Computed values

amorphous Si3N4 with 4.3 NH2 and 4.3 NH per nm², (cyclopentadienyl)tris(dimethylamido)hafnium adsorbed on a full inhibitor layer of benzotriazole (bound by benzotriazole + NH2* → C6H4N3* + NH3; 3.4 per nm²), 1.16 nm² cell; ωB97M-V//r²SCAN+rVV10 (remark: not checked against measurements; one patch of a glass that a learned potential made; the slab has a lower form); molecular adsorption energy, E(surface + molecule) − E(surface) − E(molecule) -0.86 eV
hydroxylated m-ZrO₂(1̄11) with 4.5 bridging OH/nm², tricarbonyl(trimethylenemethane)ruthenium adsorbed on a full inhibitor layer of butanethiol (bound by BuSH + OH* → C4H9S* + H2O; 3.0 per nm²), less one molecule per cell,, A = 1.33 nm² per cell; HSE06-D3(BJ)//r²SCAN+rVV10 (remark: not checked against measurements); molecular adsorption energy, E(surface + molecule) − E(surface) − E(molecule) -1.04 eV
methylated amorphous SiO₂ as a model for SiOCH, with 2.8 Si–CH₃ nm⁻² and 1.4 OH nm⁻², bis(cyclopentadienyl)ruthenium adsorbed on a full inhibitor layer of (dimethylamino)trimethylsilane (bound by SiMe3(NMe2) + H* → SiC3H9* + C2H7N; 0.7 per nm²), A = 1.45 nm² per cell; rev-vdW-DF2//r²SCAN+rVV10 (remark: not checked against measurements; one patch of a glass that a learned potential made; the slab may have a lower form); molecular adsorption energy, E(surface + molecule) − E(surface) − E(molecule) -0.56 eV
a-Al₂O₃ with a surface OH coverage of 7.2 per nm², tetrakis(dimethylamido)hafnium adsorbed on a full inhibitor layer of aniline (bound by aniline + OH* → C6H6N* + H2O; 4.5 per nm²), A = 1.11 nm² per cell; optB88-vdW//r²SCAN+rVV10 (remark: not checked against measurements; one patch of a glass that a learned potential made; the slab has a lower form); molecular adsorption energy, E(surface + molecule) − E(surface) − E(molecule) -0.94 eV
clean W(110) surface, bis(ethylbenzene)molybdenum adsorbed on a full inhibitor layer of acetic acid (bound by AcOH → C2H3O2* + ½ H2; 7.4 per nm²), less one molecule per cell,, A = 1.48 nm² per cell; r²SCAN+rVV10 (remark: not checked against measurements); molecular adsorption energy, E(surface + molecule) − E(surface) − E(molecule) -0.63 eV
clean Cu(110) surface, H2 adsorbed, A = 1.08 nm² per cell; r²SCAN+rVV10; molecular adsorption energy, E(surface + molecule) − E(surface) − E(molecule) -0.17 eV
clean Ru(0001) surface, tetrakis(dimethylamido)hafnium adsorbed on a full inhibitor layer of ethanethiol (bound by EtSH → C2H5S* + ½ H2; 6.3 per nm²), A = 1.57 nm² per cell; r²SCAN+rVV10 (remark: not checked against measurements); molecular adsorption energy, E(surface + molecule) − E(surface) − E(molecule) -0.69 eV
wurtzite-type CoO(0001) surface with a bridging OH coverage of 5.7 nm⁻² (model of the native oxide of Co), bis(ethylcyclopentadienyl)ruthenium adsorbed on a full inhibitor layer of butanethiol (bound by BuSH + OH* → C4H9S* + H2O; 5.7 per nm²), A = 1.40 nm² per cell; r²SCAN+rVV10 (remark: not checked against measurements); molecular adsorption energy, E(surface + molecule) − E(surface) − E(molecule) -0.52 eV
bare TiN(100), MoO2Br2 adsorbed on a full inhibitor layer of acetylacetone (enol) (bound by Hacac → C5H7O2* + ½ H2; 3.4 per nm²), 1.78 nm² cell; optB88-vdW//r²SCAN+rVV10 (remark: not checked against measurements; its electronic state is in doubt; the adsorbed precursor is ionized, so this holds only at about one per cell); molecular adsorption energy, E(surface + molecule) − E(surface) − E(molecule) -1.11 eV
a-HfO₂ with a surface OH coverage of 6.7 per nm², methoxo(methyl)bis(methylcyclopentadienyl)hafnium adsorbed on a full inhibitor layer of acetic acid (bound by AcOH + OH* → C2H3O2* + H2O; 6.7 per nm²), less one molecule per cell,, A = 1.19 nm² per cell; r²SCAN+rVV10 (remark: not checked against measurements; one patch of a glass that a learned potential made); molecular adsorption energy, E(surface + molecule) − E(surface) − E(molecule) -0.75 eV
amorphous Ta2O5 with 4.7 OH per nm², acetic acid adsorbed, 1.27 nm² cell; optB88-vdW//r²SCAN+rVV10 (remark: not checked against measurements; one patch of a glass that a learned potential made; the slab has a lower form); molecular adsorption energy, E(surface + molecule) − E(surface) − E(molecule) -1.59 eV
OH-terminated 4H-SiC(0001) (one OH per surface Si atom), bis(ethylcyclopentadienyl)ruthenium adsorbed, A = 0.98 nm² per cell; r²SCAN+rVV10 (remark: not checked against measurements; on the hexagonally stacked one of this polytype's two terraces); molecular adsorption energy, E(surface + molecule) − E(surface) − E(molecule) -0.79 eV